| crystal | symmetry | theory | result |
|---|---|---|---|
| Ta4VN5 | P-6m2 | DFT (r2SCAN) | volume per atom 10.4 Å³ per atom |
| LaCu2BiO2Se2 | P4mm | DFT (r2SCAN) | ΔH_f -1.46 eV per atom |